Simulation summary

When a surface Rh atom (bonded to 9 Rh, and to F of the adsorbate; level with the adsorbate-free surface's top heavy atom; one of 2 alike) beside intact adsorbed SF4 on bare Rh(111) (coverage 1.01 per nm²) is calculated with RPBE ΔSCF on r²SCAN+rVV10 geometries (remark: its lab check passed, but had no case like this), the Rh 3d5/2 core-level binding energy relative to E$_F$ (calibrated against one experimental peak) is 306.90 eV and the ΔBE(Rh 3d5/2) vs. the substrate peak is -0.32 eV.